DFT results

DFT-r2SCAN gives Rb2Li14Pd3O14 [Immm] an average electron effective mass of 8.10 m₀.